Computed values

[PBEsol] ZrRu2Si2, (100) film, about 8 Å thick (on the ordered crystal's own axes): lattice constant a = 4.050 Å, lattice constant b = 9.333 Å, mean distance to the nearest neighbour = 2.450 Å, height between the outermost atoms = 6.196 Å
[r2SCAN+rVV10] CoSeBr (space group Pmmn): density of states within about 0.4 eV of the Fermi level = 0.286 states/eV per atom, spin polarisation near the Fermi level = 17.49 %, largest spin moment on one atom = 0.135 μB
[PBEsol] barium ytterbium nickel oxide BaYb2NiO5 (space group Immm), (100) slab, film thickness 7.4 Å (remark: doubtful: the cells may be in different spin or electronic states, so their differences needn't come from the stated change; 4f levels left out): electron affinity = 2.9 eV
[PBEsol] IrCuB (space group Fdd2): density of states within about 0.4 eV of the Fermi level = 0.232 states/eV per atom
[HSE06] intermetallic La2PtAl3 (space group R-3m): density of states within about 0.4 eV of the Fermi level = 0.470 states/eV per atom
[r²SCAN] Pt3Ni5GeSi3 (space group Pm), neutral Si vacancy (next to 6 Ni and 3 Pt), 24-atom simulation cell: density of states within about 0.4 eV of the Fermi level = 0.489 states/eV per atom
[r2SCAN+SOC] intermetallic BaSrPtZn(11-20) slab (space group R3m), film thickness 4.4 Å (remark: doubtful: it includes the strain energy of another functional's geometry): surface energy = 0.5 J/m²
[r²SCAN] t-lanthanum orthovanadate, W dopant on a vanadium site, with 12.5% tungsten: lattice constant a = 7.478 Å, lattice constant c = 6.586 Å, mean distance from the doped site to its 4 nearest neighbours = 1.776 Å, change in volume per atom = 0.947 %
[HSE06] intermetallic RuIrCo3, (010) surface slab, around 7 Å in thickness, indices relative to the ordered structure's axes: calculated band gap = 0.0 eV
[SCAN] ZnPSeS2, sheet: electron affinity = 3.8 eV
[HISS] ordered MoSe1.5S0.5 (space group P-1) (remark: doubtful): calculated band gap = 0.2 eV
[PBEsol] calcium lanthanum nickel germanide CaLaNi4Ge2 (space group P-6m2): volume = 17 Å³ per atom
[HSE06] InAl2As2Sb (space group Pm), Sn dopant on an In site (next to 3 As and 1 Sb), 1/4 substitution (remark: doubtful: it includes the strain energy of another functional's geometry): substitution energy = 1.3 eV
[PET-MAD-S 1.6 (machine-learned potential)] Ba2Na2SeSF2 (space group Imma): volume = 23 Å³ per atom
[r²SCAN] tin silicide Sn3Si4 (space group C2/m), neutral Sn vacancy (site 3 of 3), 42-atom simulation cell: mean outward shift of the defect site's first shell of neighbours = -0.263 Å, largest shift of a host atom = 0.345 Å
[r2SCAN+rVV10] thortveitite-type manganese(II) pyroarsenate(110) slab, film thickness 15.7 Å (remark: not the ground state): electron affinity = 4.2 eV
[r²SCAN] BaCu2Al (space group Pmmn), (010) surface, 6.9 Å film: surface energy = 1.0 J/m²
[WC] L12 TiPt3 (space group Pm-3m), Y dopant on a Ti site, 1/8 substitution: density of states within about 0.4 eV of the Fermi level = 0.536 states/eV per atom
[PBEsol] Ti8Si2C3N3 (space group P-3m1), Sn dopant on a Si site, with 16.7% tin: density of states within about 0.4 eV of the Fermi level = 0.325 states/eV per atom
[TM] scandium tungsten nitride ScWN3 (space group P2_1/m), (010) slab, film thickness 6.9 Å (remark: doubtful: it includes the strain energy of another functional's geometry): surface energy = 1.5 J/m²
[PBEsol] intermetallic BaMg3La2 (space group P4/mmm): density of states within about 0.4 eV of the Fermi level = 1.005 states/eV per atom
[PET-OMat-S (machine-learned potential)] HfGe3O8 (space group C2/m), In dopant on a Ge site (site 2 of 2), 1/9 substitution: substitution energy = 1.9 eV
[r²SCAN] ordered Ga2.5Al1.5N3P (space group Cm): lattice constant a = 12.47 Å, lattice constant b = 3.331 Å, lattice constant c = 11.50 Å
[r²SCAN] L12 MnPt3 (space group Pm-3m), Sn dopant on a Pt site, 1/24 substitution: lattice constant a = 3.922 Å, mean distance from the doped site to its 12 nearest neighbours = 2.800 Å, change in volume per atom = 1.135 %